Simulation summary

* B interstitial transport along the (131) twin in C54-structured TiSi2, cell setting with a < b < c: PBEsol (remark: not checked against measurements) E_seg relative to the same defect in bulk TiSi2 (negative = bound) -0.30 eV